| Formula | Space group | Functional | C44 [GPa] | VRH Poisson's ratio | Isotropic aggregate VP [km s⁻¹] | Polycrystalline transverse sound velocity [km s⁻¹] | Debye temperature ΘD from the average sound velocity [K] |
|---|---|---|---|---|---|---|---|
| Tl2MgBr2Cl2 | I4/mmm, #139 | PET-MAD-S 1.6 (machine-learned potential) | 4.12 | 0.337 | 2.656 | 1.318 | 142.5 |